Simulation summary

With r²SCAN, we obtain for an O atom (bonded to 3 In and 1 Ga at 1.89 to 2.50 Å) in amorphous In-Ga-Zn oxide (In:Ga:Zn = 3:2:1) (defect-free, quenched sample 6) (remark: such values missed their lab check; a learned potential made the glass; the sign means little, as η is near 1) a quadrupole coupling C_Q of ¹⁷O of 2.89 MHz and a field-gradient asymmetry η of 0.93.

Calculations on a surface Ta atom (bonded to H and 10 Ta; level with the adsorbate-free surface's top heavy atom; one of 4 alike) beside reacted H2S (split into S (on Ta) and 2 × H (on Ta)) on clean Ta(110) (adsorbed at a surface density of 0.81 × 10¹⁴ per cm²) with r²SCAN+rVV10 (remark: other products may be lower) yield a bond length Ta-H of 2.01 Å, a shortest bond length Ta-Ta of 2.76 Å and a longest bond length Ta-Ta of 3.36 Å.

Calculations on a Se vacancy near the amorphous Al2O3/monolayer WSe2 interface (at a depth of 1.6 Å in single-layer WSe2 from interface 1) with TASK (remark: one site in one model; one charge is only metastable; includes a wider rearrangement of the stack; the same calculation in HSE06 missed its lab check) yield a transition level above valence band of monolayer WSe2 (-1/-2) of 1.87 eV.

With ωB97M(2) with measured sublimation enthalpies and rev-vdW-DF2's formation energy of the solid, we obtain for the reaction 5 TiCpCl3(g) + 24 SiH2Cl2(g) → Ti5Si3(s) + 5 CpH(g) + 21 SiHCl3(g) + 11 H2(g) (remark: the same calculation in ωB97M-V missed its lab check) a reaction enthalpy at 298 K of 3.09 eV.

Calculations on OH⁻-induced rupture of the Ge–Ge bond in the model germanium cluster GeH(OH)2-GeH3 in water with N(CH3)4⁺ present (extra explicit H2O: 3, etchant: 1 mol/L, preassociated, mechanism: associative) with r²SCAN-D4/SMD//B3LYP-D4 (remark: this method missed its lab check; ωB97M-V's barriers for Ge and SiGe are far above those from measured etch rates) yield a Gibbs energy barrier at 25 °C (largest rise from the reactants or any minimum reached first) of 56.9 kJ/mol and a log10 of the Eyring rate per bond in s⁻¹ (25 °C, 1 mol/L of preassociated etchant) of 2.8.

Calculations on wz-AlN containing Mg and Hf at overall cation-site fractions of 25% and 25%, with the dopants filling consecutive (0001) cation layers in turn (Al24Mg12Hf12N48 supercell, cell relaxed to zero stress, no domain walls) with PBEsol (remark: not checked against measurements) yield an elastic constant C11 of 261 GPa, an elastic constant C12 of 109 GPa, an elastic constant C13 of 117 GPa, an elastic constant C33 of 223 GPa and an elastic constant C44 of 62 GPa.

Calculations on B on Si's site next to a vacancy of O in HfSiO4 (I41/amd) (charge 0, spin 1/2, about Cs symmetry, nucleus: B with 3 O at 1.39 Å, part of the defect, 4.13 Å from the atom with the most spin) with HSE06 (remark: in a test radical the isotropic part was over 25% off the all-electron value) yield an isotropic ¹¹B hyperfine coupling a of -1.05 MHz and an axial ¹¹B hyperfine coupling b (A∥ = a + 2b) of 1.25 MHz.

Calculations on an O dangling bond (backed by two Al) near the interface of amorphous Al2O3 on monolayer MoS2 (1.6 Å into the amorphous Al2O3 from interface 1, total charge 0, reaction: O-H + H′2 → O-H′ + HH′) with RPBE (remark: one path at one site in one model; an end point may not be fully relaxed; the path dips below its start; not checked against measurements) yield an energy of the initial state relative to the neutral passivated site alone and H2 in the gas of 0.23 eV.

Calculations on MeOH adsorbed on fluorinated α-Al2O3(0001), with 5.1 terminal F and 5.1 bridging F per nm² (coverage 0.73 × 10¹⁴ cm⁻², molecular state) with r²SCAN+rVV10 (remark: a bond of the surface opens) yield a deformation energy of the surface of 1.07 eV, a deformation energy of the adsorbate of 0.06 eV, an interaction energy of the deformed adsorbate and surface of -2.75 eV, a nonlocal dispersion term of the adsorption energy of -0.19 eV, a zero-point energy change on adsorption of 0.09 eV and a highest harmonic wavenumber of the adsorbate of 3480 cm-1.

With RPBE on rescaled r²SCAN geometries, we obtain for a free-standing 0.71 nm thick (0001) film of WC (P-6m2) (5 atomic layers, both faces W-terminated, with 6.8 N atoms/nm² adsorbed in an ordered layer on the top face, 300 K, current along [11-20]) (remark: not checked against measurements) a ballistic conductance per width of 5.86 G₀/nm, a ballistic conductance per cross-sectional area of 0.635 ×10¹⁵ S/m², a ratio to the bulk's ballistic conductance per area of 2.31, a ratio to the bulk's conductivity (at the same constant relaxation time) of 2.07 and a ratio to the clean film's ballistic conductance (along the same crystal direction) of 1.12.

Calculations on a bilayer of PtSSe (S-Pt-Se from the bottom) on PtSSe (Se-Pt-S from the bottom) sliding from AcB CaB to AcB AbC stacking (site letters run upward through the stack, cations lowercase and anions uppercase) with optB86b-vdW (remark: not checked against measurements; sensitive to the choice of valence shells) yield an energy of a shear domain wall (Frenkel-Kontorova model) of 0.926 eV/nm, an energy of a tensile domain wall (Frenkel-Kontorova model) of 1.538 eV/nm and a width of a tensile domain wall (Frenkel-Kontorova model) of 4.58 nm.

Calculations on SiH3CH3 on CoSi(100) with mixed Co/Si termination and a Me-amd precoverage of 3.2 per nm² (1.56 nm² cell, Me-amd: N,N'-dimethylacetamidinate) with r²SCAN+rVV10//rev-vdW-DF2 (remark: the same calculation in rev-vdW-DF2 missed its lab check on clean surfaces; it may split as it lands; the layer has a lower arrangement that the search missed; the slab's lower magnetic state isn't used; the clean surface's cell may differ in width) yield a change in adsorption energy from the clean surface (positive if weaker) of 0.68 eV.

With rev-vdW-DF2, we obtain for the reaction Hf(NH2)Cp2* → HfCp2* + NH2* on Hf/N-terminated HfN(100) a Hf-N distance in the transition state (breaking bond) of 3.25 Å, a magnitude of the transition state's imaginary frequency (rigid slab) of 218 cm-1, a net Bader charge on the adsorbate in the transition state of -0.64 e and a zero-point correction to the forward barrier of 0.08 eV.

Calculations on the gas-phase abstraction Cu(Me-amd) + CH3 → Cu(CH3NC(CH2)NCH3) + CH4 (Me-amd: N,N'-dimethylacetamidinate) with PW6B95-D3(BJ)//ωB97X-D3(BJ) (remark: the same calculation in ωB97M-V missed its lab check on transition metals' reaction enthalpies) yield a reaction enthalpy at 298 K of -40.9 kJ/mol.

With HSE06-D3(BJ), we obtain for the band of the antisymmetric C-H stretch of CH3 bonded to Si (6 modes per cell) at the reacting site after the step O-H* + SiMe3(NMe2) → O-SiMe3* + HNMe2 on α-cristobalite SiO2(101) with a single-silanol density of 4.9 nm⁻² (in-plane cell area of 1.6 nm²) (remark: such values missed their lab check in r2SCAN+rVV10; the product may have lower forms) a harmonic wavenumber (intensity-weighted mean) of 3126 cm-1.

With r²SCAN, we obtain for V_SiH_2 near the interface of amorphous SiO2 on amorphous InGaZnO4 (1.8 Å from interface 1 on the amorphous SiO2 side) (remark: one site in one model; includes a wider rearrangement of the stack; an unsure charge correction; the same calculation in HSE06 missed its lab check) a transition level above valence band of amorphous InGaZnO4 (0/-2) of 0.92 eV.

With harmonic transition-state theory on optB88-vdW//rev-vdW-DF2, we obtain for dissociation of adsorbed ZrI3 into ZrI2* and I* on Al-terminated ZrAl3(110) (D0₂₃ structure) (remark: the same calculation in rev-vdW-DF2 missed its lab check on barriers) a log10 of the forward rate constant in s⁻¹ (200 °C) of 10.0, a log10 of the forward rate constant in s⁻¹ (300 °C) of 10.3, a log10 of the forward rate constant in s⁻¹ (400 °C) of 10.6 and a log10 of the backward rate constant in s⁻¹ (300 °C, per site at unit coverages) of 7.8.

Calculations on a substitutional Rh impurity at the Hf site (Rh_{Hf}) in HZO (Cmmm, orthorhombic) with HSE06 yield a distance from the Rh atom to its nearest neighbour, O (charge +1) of 1.94 Å, a displacement of the Rh atom from the lattice site (charge +1) of 0.00 Å, a distance from the Rh atom to its nearest neighbour, O (charge 0) of 1.99 Å, a displacement of the Rh atom from the lattice site (charge 0) of 0.00 Å, a distance from the Rh atom to its nearest neighbour, O (charge -1) of 2.06 Å and a displacement of the Rh atom from the lattice site (charge -1) of 0.00 Å.

Calculations on a Zn atom (neighbours O at 1.90, 1.95 and 1.99 Å; nearest metal Zn at 2.82 Å; 2.63 Å from the defect) at interstitial H (charge +1; as a hydroxyl; nearest metals Zn at 2.4 Å, Zn at 2.5 Å, Zn at 2.6 Å, Zn at 2.6 Å and Ga at 2.8 Å) in gallium zinc oxide (amorphous, 1 Ga per 5 Zn) with r²SCAN (remark: not checked against measurements; a learned potential made the glass; without the cell's charged background, about 0.2 eV higher per unit of positive charge; with the core hole its sign may differ) yield an initial-state Zn 1s binding-energy shift (relative to its element's mean in the defect-free film) of 0.89 eV and an initial-state Zn 1s binding-energy shift (relative to the same atom without the defect) of 0.62 eV.

Calculations on Ge on Si's site next to O on C's site in 4H-SiC (P63mc) (4H polytype, charge +1, spin 1/2, on the hexagonal site of C and the quasi-cubic site of Si, about Cs symmetry, nucleus: C with 4 Si at 1.87 to 1.89 Å, 4.64 Å from the atom with the most spin) with HSE06 yield an isotropic ¹³C hyperfine coupling a of 17.4 MHz, an axial ¹³C hyperfine coupling b (A∥ = a + 2b) of 1.65 MHz, a net spin on the atom (in its Voronoi cell) of 0.017 electrons, a net s spin on the atom (in its PAW sphere) of 0.003 electrons and a net p spin on the atom (in its PAW sphere) of 0.009 electrons.

With rev-vdW-DF2, we obtain for SiCl2CH3 adsorbed on Si-terminated Mo5Si3(110) a net Bader charge on the adsorbate of -0.32 e, a work function change on adsorption (one adsorbate per 1.01 nm²) of 0.00 eV and a highest harmonic wavenumber of the adsorbate of 3024 cm-1.

Calculations on a Si dangling bond back-bonded to three C atoms near the Al2O3/4H-SiC(0001) interface (0.8 Å into the 4H-SiC from interface 1, the Si face, (0001), of 4H-SiC against Al2O3, total charge 0, reaction: Si-H → H in one of that atom's back bonds) with HSE06 + transition-state theory with a kT/h prefactor (remark: one path at one site in one model; this method missed its lab check) yield a log10 of the zero-point-corrected forward rate per second (at 125 °C) of -29.0 and a log10 of the zero-point-corrected forward rate per second (at 400 °C) of -11.6.

With optB88-vdW//rev-vdW-DF2, we obtain for H2 adsorbed on the mixed aluminum/rhodium-terminated (110) face of RhAl already covered with 4.9 iodine atoms per square nanometer (in-plane cell area 1.01 nm²) (remark: a rough estimate, and no saddle) an energy to press the molecule through the layer, relative to the gas of 0.40 eV.

With rev-vdW-DF2, we obtain for subsurface O interstitial in Rh(100) (1.7 O atoms/nm², lowest-energy site within 2.15 Å below the surface) (remark: this method missed its lab check on pure metals) an absorption energy (O taken from gaseous H2O minus H2, negative if exothermic) of 2.58 eV and an energy relative to O on the surface of 2.39 eV.

Calculations on MgZnO2(Pmc21):H_O 6.25%, 2.6×10²¹ cm⁻³ (ordered alloy, periodic array of neutral dopants, site beside 2 Mg and 2 Zn, at the undoped r2SCAN lattice, site symmetry m, no spin-orbit coupling) with r²SCAN (remark: not checked against measurements; another form is close in energy, and other methods may prefer it) yield a shift of the valence band edge on doping (aligned at the host's cores) of -0.144 eV, a spectral weight kept by the valence band edge of 80 %, a share of the valence band edge on H of 0.0 %, a shift of the conduction band edge on doping (aligned at the host's cores) of 0.379 eV, a spectral weight kept by the conduction band edge of 90 % and a share of the conduction band edge on H of 5.8 %.

Calculations on gaseous GaH2(hmds) (name: (bis(trimethylsilyl)amido)dihydridogallium) with PBE0-D3(BJ)//ωB97X-D3(BJ) yield a vertical ionization energy of 8.49 eV.

Calculations on O at an interstitial site (O_{i}) in diniobium nitride (P-31m, trigonal) (ground-state configuration, O adjacent to 6 Nb and 2 N, O2 gas as the O reservoir) with r²SCAN (remark: not checked against measurements) yield a solution energy (without zero-point energy) of -2.69 eV and a solution energy (with zero-point energy) of -2.66 eV.

With r²SCAN+rVV10, we obtain for monoclinic (P21/c) Hf0.75Zr0.25O2 with Ca on 6.25% of the cation sites and compensating vacancies on 3.12% of the O sites (stress-free, one quasi-random Hf23Zr7Ca2O62 cell) a mean Bader charge of Ca of 1.58 e, a mean Bader charge of Hf of 2.72 e, a mean Bader charge of Zr of 2.67 e and a mean Bader charge of O of -1.36 e.

Calculations on a Be–Zn defect pair (Be_{Ga}–Zn_{Ga}) in wurtzite gallium nitride (spin-polarized, total moment 1 μB at charge state +1 and 0 μB at charge state 0) with DD-r²SCAN (remark: one charge is never the lowest (negative U); such barriers missed their lab check, and real ones can be far lower) yield a classical capture barrier from the configuration-coordinate curves (electron capture at charge +1) of 0.85 eV.

With r²SCAN+rVV10, we obtain for originally bare NbN(100) in which 5.2 N per nm² were replaced by 3 Cl apiece (surface area of 0.78 nm² per cell) (remark: a rebuilt layer, which a real surface needn't reach; the slab may be too thin) a mean Bader charge before the modification (surface Nb bonded to 1 Cl of the added atoms) of 1.69 e, a mean Bader charge after the modification (surface Nb bonded to 1 Cl of the added atoms) of 1.72 e, a mean length of the intact back bonds to N before the modification (surface Nb bonded to 1 Cl of the added atoms) of 2.211 Å and a mean length of the intact back bonds to N after the modification (surface Nb bonded to 1 Cl of the added atoms) of 2.201 Å.

With r²SCAN+rVV10, we obtain for a 6-layer stack of BN in Ab Bc Ab Bc Ca Bc stacking (site letters run upward through the stack, cations lowercase and anions uppercase) (remark: not checked against measurements) a share of the valence band maximum on layer 6 from the bottom of 0.00 %, a conduction band minimum relative to the vacuum above (at M) of -1.204 eV, a share of the conduction band minimum on layer 1 from the bottom of 0.00 %, a share of the conduction band minimum on layer 2 from the bottom of 4 %, a share of the conduction band minimum on layer 3 from the bottom of 14 % and a share of the conduction band minimum on layer 4 from the bottom of 28 %.

With HSE06//r²SCAN+rVV10, we obtain for a single Ag adatom on bare InP(110) (remark: the same calculation in r2SCAN+rVV10 missed its lab check on barriers) a hopping diffusion barrier in the easiest direction of 0.278 eV and a hopping diffusion barrier in the second easiest direction of 0.717 eV.